Calculated properties

r2SCAN+U predicts that Cs₃F₆Mn (I4/mmm, no. 139) has a site-resolved magnetic moment (Mn) of 3.31 Bohr magnetons. r2SCAN predicts that Pd₆Ti₅Zr (Cmmm, no. 65) has a site-resolved magnetic moment (Zr) of -0.19 Bohr magnetons. r2SCAN+rVV10 gives AgMnTe2 (P21/m) a site-resolved magnetic moment (Mn) of 4.14 Bohr magnetons. r2SCAN+U gives Cs₂F₆KNp (R3̄m, no. 166) a site-resolved magnetic moment (Np) of 3.42 Bohr magnetons.